Computed values

r2SCAN meta-GGA gives Ba₂CuIr (R3m) (ε_biax = +1.5% in the (0001) plane) a density of states N(E) averaged over approximately EF ± 0.2 eV of 0.479 states/eV per atom, an average electron speed at the Fermi level of 2.666 10⁵ m/s, an E(ε) − E(0) of 4.550 meV/atom and a mean in-plane stress σ∥ (positive = tensile) of 1.337 GPa. r2SCAN+SOC gives Ge₂SiSn (P3m1) (at p = 4.5 GPa) a density of states N(E) averaged over approximately EF ± 0.2 eV of 0.064 states/eV per atom.